| crystal | symmetry | theory | remark | alloy formation enthalpy from the P3m1 parent compounds AlInN<sub>2</sub> and ScInN<sub>2</sub> [meV per atom] |
|---|---|---|---|---|
| ScAl2In3N6 | P31m | WC | doubtful: it includes the strain energy of another functional's geometry | -8.027 |